Calculated properties

compound  space group  case  theory  E_f [eV per atom]
Tl4BaCu3O6  C2/m  -  r2SCAN+U+rVV10  -0.91
kravtsovite (PdAg2S)  -  -  r2SCAN+rVV10  -0.20
SrRuO3(O2)  P21/m  -  r²SCAN  -1.41
CaMgTe2  R-3m  -  r2SCANh  -1.49
FeHfNS2  I4/mmm  -  r2SCAN+rVV10  -0.92
MoMn3AlAs4  Cm  -  r2SCAN+rVV10  -0.23
Nb5ZnGa3  P63/mcm  no spin  r2SCAN+rVV10  -0.37
NaTcO(AsO4)  C2/c  -  r²SCAN  -1.64